## chlorinated monoclinic HfO2(-111), with 2.3 terminal Cl and 6.9 bridging Cl per nm², recoil ejection of HfCl from the surface, kick along the outward normal to the group HfCl as a whole, which has 5 Hf-O and 1 Hf-Cl bonds to the surface and whose Hf lies 2.30 Å below the highest atom, 1.31 nm² cell at 0 K
r2SCAN molecular dynamics results
remark: not checked against measurements
estimated outward kinetic energy Ek retained by HfClO₂ after ejection by a recoil of 22.82 eV: 0.32 eV
estimated outward kinetic energy Ek retained by HfClO₂ after ejection by a recoil of 24.43 eV: 2.12 eV
estimated outward kinetic energy Ek retained by HfClO₂ after ejection by a recoil of 27.5 eV: 4.78 eV